DFT (LDA) gives anatase TiO2 with 1 Dy for Ti and 1 interstitial H in 8 formula units (lowest arrangement found, stress-free) (remark: the same calculation in r2SCAN+rVV10 missed its lab check; these methods wrongly put other TiO2 phases below rutile) an energy relative to the rutile phase of -26.8 meV per formula unit. HSE06 on r2SCAN+rVV10 geometries predicts that anatase TiO2 with 2 Zr for Ti in 8 formula units (one quasi-random cell, stress-free) (remark: the same calculation in r2SCAN+rVV10 missed its lab check; these methods wrongly put other TiO2 phases below rutile) has an energy relative to the rutile phase of -95.3 meV per formula unit. DFT-PBEsol predicts that anatase TiO2 with 2 In for Ti and 2 interstitial Li in 8 formula units (lowest arrangement found, stress-free) (remark: the same calculation in r2SCAN+rVV10 missed its lab check; these methods wrongly put other TiO2 phases below rutile) has an energy relative to the rutile phase of 22.3 meV per formula unit. DFT (LDA) predicts that the α-PbO₂ phase of TiO₂ with 2 yttrium in place of titanium and 1 oxygen vacancy per 8 formula units (most stable arrangement identified, cell fully relaxed at 0 GPa) (remark: the same calculation in r2SCAN+rVV10 missed its lab check; the α-PbO2-type cell is probably only metastable; the α-PbO2-type cell is partly reconstructed; these methods wrongly put other TiO2 phases below rutile; the α-PbO2-type cell's phonons weren't tested) has an energy relative to the rutile phase of -130.0 meV per formula unit. DFT (LDA) predicts that α-PbO2-type TiO2 with 4 Ta for Ti and 1 Ti vacancy in 12 formula units (most stable arrangement identified, cell fully relaxed at 0 GPa) (remark: the same calculation in r2SCAN+rVV10 missed its lab check; the rutile cell can't hold a distortion that may lower it; these methods wrongly put other TiO2 phases below rutile; the α-PbO2-type cell's phonons weren't tested) has an energy relative to the rutile phase of -31.8 meV per formula unit. DFT (LDA) predicts that TiO₂:Mg,Sb (α-PbO₂ type, 1 Mg_Ti + 2 Sb_Ti per 8 f.u.) (most stable arrangement identified, cell fully relaxed at 0 GPa) (remark: the same calculation in r2SCAN+rVV10 missed its lab check; these methods wrongly put other TiO2 phases below rutile; the α-PbO2-type cell's phonons weren't tested) has an energy relative to the rutile phase of -15.0 meV per formula unit. r2SCAN+rVV10 predicts that α-PbO2-type TiO2 with 1 Ba for Ti and 1 O vacancy in 8 formula units (lowest arrangement found, stress-free) (remark: this method missed its lab check; the rutile cell is partly reconstructed; the α-PbO2-type cell is probably only metastable; the α-PbO2-type cell is partly reconstructed; these methods wrongly put other TiO2 phases below rutile; the α-PbO2-type cell's phonons weren't tested) has an energy relative to the rutile phase of -87.0 meV per formula unit. r2SCAN+rVV10 predicts that α-PbO2-type TiO2 with 1 B for Ti and 1 Ta for Ti in 8 formula units (lowest arrangement found, stress-free) (remark: this method missed its lab check; these methods wrongly put other TiO2 phases below rutile; the α-PbO2-type cell's phonons weren't tested) has an energy relative to the rutile phase of 1.3 meV per formula unit. r2SCAN+rVV10 predicts that anatase-phase TiO₂ in which germanium replaces 1 of the titanium atoms in 8 formula units (unstressed) (remark: this method missed its lab check; these methods wrongly put other TiO2 phases below rutile) has an energy relative to the rutile phase of 19.4 meV per formula unit. DFT (LDA) gives a brookite cell of 16 TiO₂ units with zirconium on 1 of its titanium sites (unstressed) (remark: the same calculation in r2SCAN+rVV10 missed its lab check; these methods wrongly put other TiO2 phases below rutile; the brookite cell's phonons weren't tested) an energy relative to the rutile phase of -34.6 meV per formula unit. HSE06 on r2SCAN+rVV10 geometries predicts that Ti-site-substituted TiO₂ of α-PbO₂ type containing 5 Sn per 8-formula-unit cell (single quasirandom configuration, fully relaxed at zero pressure) (remark: the same calculation in r2SCAN+rVV10 missed its lab check; these methods wrongly put other TiO2 phases below rutile; the α-PbO2-type cell's phonons weren't tested) has an energy relative to the rutile phase of 11.8 meV per formula unit. r2SCAN+rVV10 predicts that anatase TiO2 with 1 Y for Ti and 1 P for Ti in 8 formula units (lowest arrangement found, stress-free) (remark: this method missed its lab check; the anatase cell is partly reconstructed; these methods wrongly put other TiO2 phases below rutile) has an energy relative to the rutile phase of -15.8 meV per formula unit. DFT-PBEsol predicts that α-PbO₂-type TiO₂ co-doped with 1 Mg on Ti sites and 2 F on O sites in 16 formula units (most stable arrangement identified, cell fully relaxed at 0 GPa) (remark: the same calculation in r2SCAN+rVV10 missed its lab check; these methods wrongly put other TiO2 phases below rutile; the α-PbO2-type cell's phonons weren't tested) has an energy relative to the rutile phase of -13.0 meV per formula unit. DFT (LDA) predicts that α-PbO₂-type TiO₂ co-doped with 1 Lu on Ti sites and 1 F on O sites in 8 formula units (most stable arrangement identified, cell fully relaxed at 0 GPa) (remark: the same calculation in r2SCAN+rVV10 missed its lab check; these methods wrongly put other TiO2 phases below rutile; the α-PbO2-type cell's phonons weren't tested) has an energy relative to the rutile phase of -34.8 meV per formula unit. HSE06 on r2SCAN+rVV10 geometries gives Al-doped anatase TiO₂ with 2 Al substituting for Ti and 1 oxygen vacancy per 16 formula units (single quasirandom configuration, fully relaxed at zero pressure) (remark: the same calculation in r2SCAN+rVV10 missed its lab check; these methods wrongly put other TiO2 phases below rutile) an energy relative to the rutile phase of -44.5 meV per formula unit. DFT-PBEsol predicts that α-PbO2-type TiO2 with 2 B for Ti and 1 O vacancy in 12 formula units (lowest arrangement found, stress-free) (remark: the same calculation in r2SCAN+rVV10 missed its lab check; the rutile cell is partly reconstructed; the rutile cell can't hold a distortion that may lower it; these methods wrongly put other TiO2 phases below rutile; the α-PbO2-type cell's phonons weren't tested) has an energy relative to the rutile phase of 15.9 meV per formula unit. DFT (LDA) predicts that a brookite cell of 8 TiO₂ units with zirconium on 6 of its titanium sites (single quasirandom configuration, fully relaxed at zero pressure) (remark: the same calculation in r2SCAN+rVV10 missed its lab check; the brookite cell is probably only metastable; these methods wrongly put other TiO2 phases below rutile; the brookite cell's phonons weren't tested) has an energy relative to the rutile phase of -25.5 meV per formula unit. HSE06 on r2SCAN+rVV10 geometries gives TiO₂:Y,Ta (α-PbO₂ type, 1 Y_Ti + 1 Ta_Ti per 8 f.u.) (most stable arrangement identified, cell fully relaxed at 0 GPa) (remark: the same calculation in r2SCAN+rVV10 missed its lab check; the α-PbO2-type cell is partly reconstructed; these methods wrongly put other TiO2 phases below rutile; the α-PbO2-type cell's phonons weren't tested) an energy relative to the rutile phase of -43.5 meV per formula unit. r2SCAN+rVV10 predicts that α-PbO₂-type TiO₂ co-doped with 2 P on Ti sites and 2 N on O sites in 8 formula units (most stable arrangement identified, cell fully relaxed at 0 GPa) (remark: this method missed its lab check; the rutile cell is partly reconstructed; the α-PbO2-type cell is probably only metastable; these methods wrongly put other TiO2 phases below rutile; the α-PbO2-type cell's phonons weren't tested) has an energy relative to the rutile phase of 10.7 meV per formula unit. HSE06 on r2SCAN+rVV10 geometries gives TiO₂:Sc,P (α-PbO₂ type, 1 Sc_Ti + 1 P_Ti per 8 f.u.) (most stable arrangement identified, cell fully relaxed at 0 GPa) (remark: the same calculation in r2SCAN+rVV10 missed its lab check; the α-PbO2-type cell is partly reconstructed; these methods wrongly put other TiO2 phases below rutile; the α-PbO2-type cell's phonons weren't tested) an energy relative to the rutile phase of -56.1 meV per formula unit. DFT-PBEsol predicts that α-PbO2-type TiO2 with 1 La for Ti and 1 V for Ti in 8 formula units (lowest arrangement found, stress-free) (remark: the same calculation in r2SCAN+rVV10 missed its lab check; the rutile cell is partly reconstructed; the α-PbO2-type cell is partly reconstructed; these methods wrongly put other TiO2 phases below rutile; the α-PbO2-type cell's phonons weren't tested) has an energy relative to the rutile phase of -26.9 meV per formula unit. DFT-PBEsol gives TiO₂:Ga,Mo (α-PbO₂ type, 2 Ga_Ti + 1 Mo_Ti per 8 f.u.) (most stable arrangement identified, cell fully relaxed at 0 GPa) (remark: the same calculation in r2SCAN+rVV10 missed its lab check; these methods wrongly put other TiO2 phases below rutile; the α-PbO2-type cell's phonons weren't tested) an energy relative to the rutile phase of -35.1 meV per formula unit. DFT-PBEsol predicts that anatase TiO₂ co-doped with 1 Be substituting for Ti and 2 interstitial H per 16 formula units (most stable arrangement identified, cell fully relaxed at 0 GPa) (remark: the same calculation in r2SCAN+rVV10 missed its lab check; the rutile cell is partly reconstructed; the rutile cell can't hold a distortion that may lower it; these methods wrongly put other TiO2 phases below rutile) has an energy relative to the rutile phase of -20.9 meV per formula unit. DFT (LDA) predicts that (Gd, Ta) co-doped anatase TiO₂ (1 Gd_Ti + 1 Ta_Ti in 8 f.u.) (most stable arrangement identified, cell fully relaxed at 0 GPa) (remark: the same calculation in r2SCAN+rVV10 missed its lab check; these methods wrongly put other TiO2 phases below rutile) has an energy relative to the rutile phase of -53.6 meV per formula unit. DFT-PBEsol predicts that anatase TiO₂ co-doped with 1 N substituting for O and 1 interstitial H per 16 formula units (most stable arrangement identified, cell fully relaxed at 0 GPa) (remark: the same calculation in r2SCAN+rVV10 missed its lab check; the rutile cell can't hold a distortion that may lower it; these methods wrongly put other TiO2 phases below rutile) has an energy relative to the rutile phase of -63.1 meV per formula unit. DFT (LDA) predicts that TiO₂:Y,Sb (α-PbO₂ type, 1 Y_Ti + 1 Sb_Ti per 8 f.u.) (most stable arrangement identified, cell fully relaxed at 0 GPa) (remark: the same calculation in r2SCAN+rVV10 missed its lab check; these methods wrongly put other TiO2 phases below rutile; the α-PbO2-type cell's phonons weren't tested) has an energy relative to the rutile phase of -73.7 meV per formula unit. HSE06 on r2SCAN+rVV10 geometries gives α-PbO₂-type TiO₂ co-doped with 1 Al on Ti sites and 1 F on O sites in 16 formula units (most stable arrangement identified, cell fully relaxed at 0 GPa) (remark: the same calculation in r2SCAN+rVV10 missed its lab check; these methods wrongly put other TiO2 phases below rutile; the α-PbO2-type cell's phonons weren't tested) an energy relative to the rutile phase of 2.1 meV per formula unit. HSE06 on r2SCAN+rVV10 geometries predicts that a brookite cell of 8 TiO₂ units with cerium on 1 of its titanium sites (unstressed) (remark: the same calculation in r2SCAN+rVV10 missed its lab check; these methods wrongly put other TiO2 phases below rutile; the brookite cell's phonons weren't tested) has an energy relative to the rutile phase of -67.6 meV per formula unit. DFT (LDA) gives anatase TiO2 with 2 La for Ti and 2 interstitial Li in 8 formula units (lowest arrangement found, stress-free) (remark: the same calculation in r2SCAN+rVV10 missed its lab check; the anatase cell is partly reconstructed; these methods wrongly put other TiO2 phases below rutile) an energy relative to the rutile phase of -186.5 meV per formula unit. DFT-PBEsol gives the α-PbO₂ phase of TiO₂ with 2 dysprosium in place of titanium and 1 oxygen vacancy per 8 formula units (most stable arrangement identified, cell fully relaxed at 0 GPa) (remark: the same calculation in r2SCAN+rVV10 missed its lab check; the α-PbO2-type cell is probably only metastable; the α-PbO2-type cell is partly reconstructed; these methods wrongly put other TiO2 phases below rutile; the α-PbO2-type cell's phonons weren't tested) an energy relative to the rutile phase of -95.8 meV per formula unit. r2SCAN+rVV10 gives Sc-doped anatase TiO₂ with 2 Sc substituting for Ti and 1 oxygen vacancy per 16 formula units (most stable arrangement identified, cell fully relaxed at 0 GPa) (remark: this method missed its lab check; the rutile cell can't hold a distortion that may lower it; these methods wrongly put other TiO2 phases below rutile) an energy relative to the rutile phase of 10.5 meV per formula unit. HSE06 on r2SCAN+rVV10 geometries gives anatase TiO₂ co-doped with 1 Ba substituting for Ti and 2 interstitial H per 16 formula units (most stable arrangement identified, cell fully relaxed at 0 GPa) (remark: the same calculation in r2SCAN+rVV10 missed its lab check; the rutile cell is partly reconstructed; the rutile cell can't hold a distortion that may lower it; these methods wrongly put other TiO2 phases below rutile) an energy relative to the rutile phase of -142.5 meV per formula unit.